Computed values

formula  case  theory  remark  result
borophosphosilicate glass with three B and two P to 14 Si (modelled as Si28B6P4O75)  reaction P-O + H2O → P-OH + H-O of one molecule with one P-O bond, at one 1.58 Å bond picked for a low product, with the attacked P bonded to 4 O, and the leaving O to 1 P and 1 Si at an angle of 122° to the bond, with the molecule beside it, before it reacts  r2SCAN+rVV10  the glass is a bond-switching model  distance between the attacked P and the leaving O 1.58 Å; interatomic distance from the attacked P center to the O of the reacting molecule 3.66 Å; distance between the O of the molecule and the transferred H 0.97 Å; interatomic distance between the departing O and the migrating H 3.47 Å
phosphosilicate glass with one P to eight Si (modelled as Si32P4O74)  reaction P-O + HF → P-F + H-O of one molecule with one P-O bond, at one 1.58 Å bond picked for a low transition state, with the attacked P bonded to 4 O, and the leaving O to 2 P at an angle of 132° to the bond, in the product  r2SCAN+rVV10  the glass is a bond-switching model  distance between the attacked P and the leaving O 3.54 Å; interatomic distance from the attacked P center to the F of the reacting molecule 1.55 Å; distance between the F of the molecule and the transferred H 3.94 Å; interatomic distance between the departing O and the migrating H 1.01 Å